Calculated properties

[HSE06 hybrid DFT] O dangling bond (backed by one Si) with added H near the interface of SiO2 on Si(001) under 1.5% biaxial compression, 5.4 Å deep in a-SiO2, measured from interface 1 (remark: one site in one model; a nearby site is lower; a lower state of another sort isn't counted; a lower structure may be missing; this method missed its lab check): binding energy (positive if bound) relative to a free H atom (Fermi level at the VBM of Si) = 5.23 eV, binding energy (positive if bound) relative to a free H atom (Fermi level at mid-gap of Si) = 4.75 eV, binding energy (positive if bound) relative to a free H atom (Fermi level at the CBM of Si) = 4.28 eV
[r2SCAN meta-GGA] (V_O + H) near the interface of amorphous SiO2 with overlying monoclinic HfO2(001), 5.9 Å from interface 1, on the monoclinic HfO2 side (remark: one site in one model; the passivant doesn't stay bonded at the defect; its depth differs with its charge; not checked against measurements): binding energy (positive if bound) relative to a free H atom (charge +2 before and after) = 1.30 eV, binding energy (positive if bound) relative to a free H atom (Fermi level at the VBM of monoclinic HfO2) = 4.02 eV
[HSE06 hybrid DFT] O vacancy with added H near the HfO2/GaN(0001) interface, Ga-face (0001) GaN/a-HfO2 interface 1, 0.8 Å into the HfO2 (remark: one site in one model; includes a wider rearrangement of the stack; a lower structure may be missing; not checked against measurements): binding energy (positive if bound) relative to a free H atom (Fermi level at mid-gap of GaN) = 3.14 eV
[HSE06 hybrid DFT] N dangling bond (backed by two Si) with added H near the interface of Si3N4 on the polar faces of GaN, N-face (000-1) GaN/a-Si3N4 interface 2, 4.6 Å into the Si3N4 (remark: one site in one model; a lower structure may be missing; a form with H as a separate proton is probably lower; not checked against measurements): binding energy (positive if bound) relative to a free H atom (charge 0 before and after) = 4.75 eV
[r2SCAN meta-GGA] oxygen vacancy with incorporated hydrogen near the interface between amorphous Al2O3 and the amorphous SiO2 beneath it, 1.2 Å deep in a-Al2O3, measured from interface 2 (remark: one site in one model; a lower structure may be missing; not checked against measurements): binding energy (positive if bound) relative to a free H atom (Fermi level at mid-gap of amorphous Al2O3) = 2.97 eV
[HSE06 hybrid DFT] N dangling bond (backed by two Si) with added H near the interface of Si3N4 on the polar faces of Al0.25Ga0.75N, 3.3 Å into amorphous Si3N4 from interface 1 (metal-polar Al0.25Ga0.75N(0001)/Si3N4) (remark: one site in one model; the defect moves or rebonds away from this site; a lower structure may be missing; not checked against measurements): binding energy (positive if bound) relative to a free H atom (Fermi level at mid-gap of Al0.25Ga0.75N) = 3.84 eV, binding energy (positive if bound) relative to a free H atom (Fermi level at the CBM of Al0.25Ga0.75N) = 1.98 eV
[r2SCAN meta-GGA] O vacancy with added H near the Si4O5N2/Si(001) interface, 4.7 Å deep in a-Si4O5N2, measured from interface 1 (remark: one site in one model; the defect moves or rebonds away from this site; its rebonding leaves an atom further out short of a bond; the passivant doesn't stay bonded at the defect; its depth differs with its charge; not checked against measurements): binding energy (positive if bound) relative to a free H atom (charge +2 before and after) = 2.24 eV
[HISS] C on O's site with added H near the interface of amorphous HfO2 on amorphous InGa3Zn2O8, 0.1 Å into the amorphous HfO2 from interface 1 (remark: one site in one model; includes a wider rearrangement of the stack; not checked against measurements): binding energy (positive if bound) relative to a free H atom (charge 0 before and after) = 3.22 eV